An In atom (bonded to 5 O; to 6 O without the defect; 2.45 Å from the defect) at an O vacancy (charge +2; the missing O was bonded to 4 In; nearest metals In at 2.0 Å, In at 2.3 Å, In at 2.4 Å, In at 2.4 Å and Ga at 3.3 Å) in amorphous In-Ga-Zn oxide (In:Ga:Zn = 3:1:2) was studied in LAK on r2SCAN geometries (remark: such values missed their lab check, which had only other elements; a learned potential made the glass; includes a lasting rearrangement of the glass), where its ¹¹⁵In NMR quadrupolar coupling parameter C_Q equals 177 MHz.
An In atom (bonded to 5 O; 3.85 Å from the defect) at an O vacancy holding one H (charge +1; as H on metal; the missing O was bonded to 1 In, 1 Ga and 1 Zn; nearest metals Ga at 1.8 Å, Zn at 2.0 Å, In at 2.5 Å, Zn at 3.3 Å and In at 3.8 Å) in amorphous mixed oxide of indium, gallium and zinc in the atomic proportions 5:1:6 was studied in LAK on r2SCAN geometries (remark: such values missed their lab check, which had only other elements; a learned potential made the glass), where its ¹¹⁵In NMR quadrupolar coupling parameter C_Q equals 320 MHz.
An In atom (bonded to 4 O; to 5 O without the defect; 3.06 Å from the defect) at an O vacancy holding two H (charge +2; as one H on metal and a hydroxyl; the missing O was bonded to 1 In, 1 Ga and 2 Zn; nearest metals Ga at 1.9 Å, Zn at 2.0 Å, Zn at 2.2 Å, In at 3.1 Å and Ga at 3.5 Å) in amorphous In-Ga-Zn oxide (In:Ga:Zn = 1:3:6) was studied in LAK on r2SCAN geometries (remark: such values missed their lab check, which had only other elements; a learned potential made the glass; the sign means little, as η is near 1), where its ¹¹⁵In NMR quadrupolar coupling parameter C_Q equals -328 MHz.
An In atom (bonded to 6 O; 3.36 Å from the defect) at interstitial H (charge -1; as a hydroxyl; nearest metals Zn at 2.3 Å, In at 2.5 Å, Ga at 2.6 Å, In at 2.8 Å and In at 3.4 Å) in amorphous mixed oxide of indium, gallium and zinc in the atomic proportions 3:2:1 was studied in DFT-r2SCAN (remark: such values missed their lab check, which had only other elements; a learned potential made the glass; it may ionize in a larger cell; metals trap two of the electrons, and in HSE06 such forms are almost never as stable as charge +1), where its ¹¹⁵In NMR quadrupolar coupling parameter C_Q equals 67 MHz and its EFG asymmetry parameter η equals 0.65.
Within HSE06 on r2SCAN geometries, an In atom (bonded to 6 O; to 5 O without the defect; 2.65 Å from the defect) at an O vacancy holding two H (charge +2; as one H on metal and a hydroxyl; the missing O was bonded to 2 Ga and 1 Zn; nearest metals Ga at 1.8 Å, Ga at 1.9 Å, Zn at 2.5 Å, Zn at 3.9 Å and Ga at 3.9 Å) in amorphous InGaZnO4 (remark: such values missed their lab check, which had only other elements; a learned potential made the glass) is found to have a ¹¹⁵In NMR quadrupolar coupling parameter C_Q of 361 MHz.
An In atom (bonded to 5 O; to 6 O without the defect; 2.33 Å from the defect) at an O vacancy (charge +2; the missing O was bonded to 2 In and 2 Zn; nearest metals In at 2.2 Å, In at 2.3 Å, Zn at 2.4 Å, Zn at 2.8 Å and Zn at 3.0 Å) in amorphous mixed oxide of indium, gallium and zinc in the atomic proportions 3:1:1 was studied in HSE06 on r2SCAN geometries (remark: such values missed their lab check, which had only other elements; a learned potential made the glass), where its ¹¹⁵In NMR quadrupolar coupling parameter C_Q equals 234 MHz.
Within DFT-r2SCAN, an In atom (bonded to 4 O and 1 H; to 5 O without the defect; 1.90 Å from the defect) at an O vacancy holding one H (charge +1; as H on metal; the missing O was bonded to 1 In and 3 Zn; nearest metals In at 1.9 Å, Zn at 2.0 Å, Zn at 2.0 Å, Zn at 2.3 Å and Zn at 3.4 Å) in amorphous In-Zn mixed oxide with a molar In-to-Zn ratio of 1:3 (remark: such values missed their lab check, which had only other elements; a learned potential made the glass; includes a lasting rearrangement of the glass) is found to have a ¹¹⁵In NMR quadrupolar coupling parameter C_Q of 69 MHz and an EFG asymmetry parameter η of 0.88.
An In atom (bonded to 6 O; to 5 O without the defect; 3.82 Å from the defect) at an O vacancy (charge +2; the missing O was bonded to 3 In and 1 Zn; nearest metals Zn at 2.1 Å, In at 2.2 Å, In at 2.5 Å, In at 2.7 Å and Zn at 3.4 Å) in amorphous In-Zn oxide (In:Zn = 1:1) was studied in LAK on r2SCAN geometries (remark: such values missed their lab check, which had only other elements; a learned potential made the glass), where its ¹¹⁵In NMR quadrupolar coupling parameter C_Q equals -291 MHz.
An In atom (bonded to 5 O at 2.04 to 2.25 Å) in amorphous mixed oxide of indium, gallium and zinc in the atomic proportions 10:1:1 (defect-free, quenched sample 4) was studied in LAK on r2SCAN geometries (remark: such values missed their lab check, which had only other elements; a learned potential made the glass), where its ¹¹⁵In NMR quadrupolar coupling parameter C_Q equals 387 MHz.
An In atom (bonded to 5 O; 3.53 Å from the defect) at interstitial H (charge -1; as a hydroxyl; nearest metals In at 2.6 Å, In at 2.6 Å, Zn at 2.7 Å, In at 2.8 Å and In at 2.8 Å) in amorphous mixed oxide of indium, gallium and zinc in the atomic proportions 4:1:1 was studied in DFT-r2SCAN (remark: such values missed their lab check, which had only other elements; a learned potential made the glass; metals trap two of the electrons, and in HSE06 such forms are almost never as stable as charge +1), where its ¹¹⁵In NMR quadrupolar coupling parameter C_Q equals 163 MHz and its EFG asymmetry parameter η equals 0.55.
Within DFT-r2SCAN, an In atom (bonded to 6 O; 4.00 Å from the defect) at an O vacancy holding one H (charge -1; as H on metal; the missing O was bonded to 2 In and 1 Ga; nearest metals In at 2.0 Å, In at 2.0 Å, In at 3.4 Å, In at 3.4 Å and In at 3.5 Å) in amorphous In-Ga mixed oxide with a molar In-to-Ga ratio of 3:1 (remark: such values missed their lab check, which had only other elements; a learned potential made the glass; metals trap two of the electrons, and in HSE06 such forms are almost never as stable as charge +1) is found to have a ¹¹⁵In NMR quadrupolar coupling parameter C_Q of 200 MHz and an EFG asymmetry parameter η of 0.57.
Within DFT-r2SCAN, an In atom (bonded to 5 O; to 6 O without the defect; 2.33 Å from the defect) at an O vacancy (charge 0; the missing O was bonded to 3 In and 1 Ga; nearest metals In at 2.0 Å, In at 2.1 Å, In at 2.3 Å, Ga at 2.6 Å and In at 3.5 Å) in amorphous mixed oxide of indium, gallium and zinc in the atomic proportions 5:1:3 (remark: such values missed their lab check, which had only other elements; a learned potential made the glass; it may ionize in a larger cell) is found to have a ¹¹⁵In NMR quadrupolar coupling parameter C_Q of -169 MHz and an EFG asymmetry parameter η of 0.58.
An In atom (with a share of the trapped electrons; neighbours O at 2.18, 2.18, 2.45 and 2.53 Å; nearest metal Ga at 2.67 Å; 3.57 Å from the defect) at interstitial H (charge -1; as a hydroxyl; nearest metals Ga at 2.5 Å, Ga at 2.5 Å, Ga at 2.7 Å, Ga at 3.0 Å and Ga at 3.1 Å) in amorphous In-Ga mixed oxide with a molar In-to-Ga ratio of 1:5 was studied in DFT-r2SCAN (remark: such values missed their lab check, which had only other elements; a learned potential made the glass; metals trap two of the electrons, and in HSE06 such forms are almost never as stable as charge +1; includes a lasting rearrangement of the glass; the sign means little, as η is near 1), where its ¹¹⁵In NMR quadrupolar coupling parameter C_Q equals -306 MHz and its EFG asymmetry parameter η equals 0.93.
Within LAK on r2SCAN geometries, an In atom (bonded to 6 O; 2.55 Å from the defect) at interstitial H (charge -1; as a hydroxyl; nearest metals Zn at 2.1 Å, In at 2.5 Å, In at 2.5 Å, In at 2.6 Å and In at 3.2 Å) in amorphous In-Zn mixed oxide with a molar In-to-Zn ratio of 5:1 (remark: such values missed their lab check, which had only other elements; a learned potential made the glass; it may ionize in a larger cell; metals trap two of the electrons, and in HSE06 such forms are almost never as stable as charge +1) is found to have a ¹¹⁵In NMR quadrupolar coupling parameter C_Q of 316 MHz.
Within HSE06 on r2SCAN geometries, an In atom (bonded to 5 O at 2.05 to 2.35 Å) in amorphous mixed oxide of indium, gallium and zinc in the atomic proportions 1:3:2 (defect-free, quenched sample 4) (remark: such values missed their lab check, which had only other elements; a learned potential made the glass) is found to have a ¹¹⁵In NMR quadrupolar coupling parameter C_Q of 196 MHz.
Within r2SCAN with semicore states, an In atom (bonded to 5 O at 2.03 to 2.29 Å) in amorphous form of In<sub>2</sub>O<sub>3</sub> (defect-free, quenched sample 3) (remark: such values missed their lab check, which had only other elements; a learned potential made the glass) is found to have a ¹¹⁵In NMR quadrupolar coupling parameter C_Q of 218 MHz.
Within DFT-r2SCAN, an In atom (bonded to 5 O; 3.76 Å from the defect) at an O vacancy holding one H (charge -1; as H on metal; the missing O was bonded to 2 In and 2 Zn; nearest metals Zn at 1.5 Å, Zn at 2.1 Å, In at 2.5 Å, In at 2.5 Å and In at 2.9 Å) in amorphous mixed oxide of indium, gallium and zinc in the atomic proportions 2:1:1 (remark: such values missed their lab check, which had only other elements; a learned potential made the glass; it may ionize in a larger cell; metals trap two of the electrons, and in HSE06 such forms are almost never as stable as charge +1; includes a lasting rearrangement of the glass) is found to have a ¹¹⁵In NMR quadrupolar coupling parameter C_Q of 245 MHz and an EFG asymmetry parameter η of 0.78.
Within DFT-r2SCAN, an In atom (bonded to 6 O at 2.13 to 2.40 Å) in amorphous mixed oxide of indium, gallium and zinc in the atomic proportions 1:1:2 (defect-free, quenched sample 2) (remark: such values missed their lab check, which had only other elements; a learned potential made the glass; the sign means little, as η is near 1) is found to have a ¹¹⁵In NMR quadrupolar coupling parameter C_Q of 191 MHz and an EFG asymmetry parameter η of 0.94.
Within r2SCAN with semicore states, an In atom (bonded to 6 O at 2.09 to 2.43 Å) in amorphous mixed oxide of indium, gallium and zinc in the atomic proportions 2:2:1 (defect-free, quenched sample 1) (remark: such values missed their lab check, which had only other elements; a learned potential made the glass; the sign means little, as η is near 1) is found to have a ¹¹⁵In NMR quadrupolar coupling parameter C_Q of -180 MHz.